First-principles data

Task: estimate the r²SCAN+rVV10 result for Se at the I position (SeI) in CaMn2I6 (P-31m) (1 in 18).
Answer: total magnetization of the cell 29 μ_B and largest local magnetic moment (spin contribution) 4.637 μ_B

Q: What does r2SCAN meta-GGA give for Be substituting for N in CN (Pnnm) (6.25% Be)?
A: The total magnetization of the cell is 1 μ_B and the largest local magnetic moment (spin contribution) is 0.191 μ_B.

Q: What does r2SCAN meta-GGA give for Mn at the Ag position (MnAg) (site 2 of 2) in BaAg2SnS3Se (P1) (1 in 8)?
A: The total magnetization of the cell is 4 μ_B and the largest local magnetic moment (spin contribution) is 4.194 μ_B.

Task: estimate the DFT (PBEsol) result for a neutral Mg vacancy (site 2 of 2) in Mg3Cd4ZnO8 (Pmm2) (32-atom cell) (remark: doubtful: the moment doesn't fit the electron count, so bands are partly filled on this k-mesh).
Answer: total magnetization of the cell 1.624 μ_B and largest local magnetic moment (spin contribution) 0.204 μ_B

Q: What does vdW-DF-cx give for Ge at the O position (GeO) (next to 1 Mg and 2 Mo) in wolframite-type magnesium molybdate (P2/c) (1 in 16)?
A: The total magnetization of the cell is 0.000 μ_B and the largest local magnetic moment (spin contribution) is 0.619 μ_B.

Q: What does r²SCAN+D3(BJ) give for a neutral Ti antisite on the Pt site (TiPt) in Ti4Pt4GeSi3 (I-42m) (24-atom cell)?
A: The total magnetization of the cell is 4 μ_B and the largest local magnetic moment (spin contribution) is 1.222 μ_B.

Task: estimate the PBEsol+U result for O at the F position (O(F)) (site 3 of 3) in CaVF5 (C2/c) (1 in 20).
Answer: total magnetization of the cell 7 μ_B and largest local magnetic moment (spin contribution) 1.857 μ_B

Q: What does r²SCAN+D3(BJ) give for a neutral H interstitial defect (H(i)) in beryllium selenide (BeSe) (P4/nmm) (64-atom cell)?
A: The total magnetization of the cell is 1 μ_B.

Task: estimate the r²SCAN+rVV10 result for a neutral Ti vacancy (VTi) (site 1 of 2) in SrPbTi2O6 (P-1) (40-atom cell).
Answer: total magnetization of the cell 2 μ_B and largest local magnetic moment (spin contribution) 0.886 μ_B

Task: estimate the LDA+SOC result for a neutral Ga vacancy (VGa) (6-fold site) in Mg2Ga3AlO8 (C2/m) (28-atom cell).
Answer: total magnetization of the cell 3 μ_B, largest local magnetic moment (spin contribution) 0.472 μ_B and largest orbital moment magnitude on any atom 0.003 μ_B

Q: What does r2SCAN meta-GGA give for Ti at the Cu position (TiCu) in chalcopyrite CuBSe2 (1 in 8)?
A: The total magnetization of the cell is 2.925 μ_B and the largest local magnetic moment (spin contribution) is 1.664 μ_B.

Task: estimate the DFT (PBEsol) result for P substituting for S (3-fold site) in Ag2Cr2SiS6 (C2/m) (1 in 18) (remark: not the ground state).
Answer: total magnetization of the cell 17 μ_B and largest local magnetic moment (spin contribution) 2.688 μ_B

Task: estimate the DFT-LDA result for Mn at the Co position (MnCo) in MoCoGa (F-43m) (1 in 8) (remark: doubtful: the moment doesn't fit the electron count, so bands are partly filled on this k-mesh).
Answer: total magnetization of the cell 0.518 μ_B and largest local magnetic moment (spin contribution) 0.289 μ_B

Task: estimate the DFT (PBEsol) result for a neutral Rb vacancy in RbCrI3 (P-1) (30-atom cell).
Answer: total magnetization of the cell 23 μ_B and largest local magnetic moment (spin contribution) 3.620 μ_B

Task: estimate the N12 result for a neutral Cu vacancy in CsNa2CuO2 (I4/mmm) (30-atom cell) (remark: doubtful).
Answer: total magnetization of the cell 0.260 μ_B and largest local magnetic moment (spin contribution) 0.141 μ_B

Task: estimate the PBEsol+D3(BJ) result for a neutral H interstitial defect (H(i)) in RbBeCl3 (Cmc21) (30-atom cell).
Answer: total magnetization of the cell 1 μ_B and largest local magnetic moment (spin contribution) 0.224 μ_B

Q: What does PBEsol+SOC give for Br at the O position (BrO) (next to 1 Te) in gamma-tellurium(IV) oxide (1 in 16)?
A: The total magnetization of the cell is 0.989 μ_B, the largest local magnetic moment (spin contribution) is 0.344 μ_B and the largest orbital moment magnitude on any atom is 0.011 μ_B.

Q: What does r²SCAN+rVV10 give for In at the Mn position (InMn) (next to 3 Br and 3 Cl) in Mn2Cl2BrI (Cm) (1 in 8) (remark: doubtful: the moment doesn't fit the electron count, so bands are partly filled on this k-mesh)?
A: The total magnetization of the cell is 4.222 μ_B and the largest local magnetic moment (spin contribution) is 4.563 μ_B.

Task: estimate the HISS result for Cu substituting for Ni in Ti4Ni2O (Fd-3m) (1 in 8).
Answer: total magnetization of the cell 13.82 μ_B and largest local magnetic moment (spin contribution) 0.677 μ_B

Q: What does MS2 give for Se at the S position (SeS) (site 1 of 2) in Mg5MnS6 (C2/m) (16.7% Se)?
A: The total magnetization of the cell is 5 μ_B and the largest local magnetic moment (spin contribution) is 4.413 μ_B.

Task: estimate the r2SCAN meta-GGA result for a neutral H vacancy (VH) (1-fold site) in Rb3MnH5 (I4/mcm) (36-atom cell) (remark: not the ground state; doubtful: the run may have ended in a false, metastable or unconverged electronic or spin state).
Answer: total magnetization of the cell 19 μ_B

Task: estimate the r2SCAN meta-GGA result for a neutral As vacancy (VAs) (site 3 of 3) in Al6PAs5 (C2) (48-atom cell).
Answer: total magnetization of the cell 1 μ_B and largest local magnetic moment (spin contribution) 0.084 μ_B

Task: estimate the r2SCAN meta-GGA result for a neutral Rb vacancy (VRb) in RbNbAsO5Cl (P4/nmm) (36-atom cell).
Answer: total magnetization of the cell 1 μ_B and largest local magnetic moment (spin contribution) 0.199 μ_B

Task: estimate the DFT (PBEsol) result for a neutral Li vacancy (VLi) in Rb2LiRhH6 (P-3m1) (60-atom cell).
Answer: total magnetization of the cell 1 μ_B and largest local magnetic moment (spin contribution) 0.163 μ_B

Q: What does DFT (PBEsol) give for Pb substituting for Sc in thortveitite (Sc2Si2O7) (C2/m) (16.7% Pb)?
A: The total magnetization of the cell is 1 μ_B and the largest local magnetic moment (spin contribution) is 0.151 μ_B.

Task: estimate the DFT-LDA result for the neutral As self-interstitial (As(i)) in K3NaCu2As2 (Pm) (32-atom cell) (remark: doubtful: the moment doesn't fit the electron count, so bands are partly filled on this k-mesh).
Answer: total magnetization of the cell 0.501 μ_B and largest local magnetic moment (spin contribution) 0.171 μ_B

Task: estimate the r²SCAN+rVV10 result for H substituting for O in Ni2GeO4 (Fd-3m) (1 in 16).
Answer: total magnetization of the cell 15 μ_B and largest local magnetic moment (spin contribution) 1.681 μ_B

Q: What does r2SCAN meta-GGA give for a neutral F vacancy (VF) in LiTl2GaF6 (P-3m1) (30-atom cell)?
A: The total magnetization of the cell is 1 μ_B and the largest local magnetic moment (spin contribution) is 0.135 μ_B.

Task: estimate the TM result for N at the O position (NO) (2-fold site) in Ca3Ga2O6 (I4/mmm) (8.33% N).
Answer: total magnetization of the cell 1 μ_B and largest local magnetic moment (spin contribution) 0.537 μ_B

Q: What does r2SCAN meta-GGA give for Co substituting for Ag in AgInTe2 (I-42d) (1 in 8) (remark: doubtful: the run may have ended in a false, metastable or unconverged electronic or spin state)?
A: The total magnetization of the cell is 2.074 μ_B.

Task: estimate the DFT (PBEsol) result for Si at the Bi position (SiBi) in RbLi2BiCl6 (R-3) (1 in 4).
Answer: total magnetization of the cell 1 μ_B and largest local magnetic moment (spin contribution) 0.344 μ_B

Task: estimate the r2SCAN meta-GGA result for N substituting for O (next to 2 Ge and 1 Hf) in HfSnGe2O8 (Cmmm) (1 in 32).
Answer: total magnetization of the cell 1 μ_B and largest local magnetic moment (spin contribution) 0.736 μ_B